compound	symmetry	method	result
AlCo3Fe2NiSi	R3m, rhombohedral	r2SCAN meta-GGA	V/N 11 Å^3/atom
B12Ge2Mg	C2/m, monoclinic	Meep, on r2SCAN+rVV10 with the gap of HSE06	metalens zone efficiency at 633 nm 80 %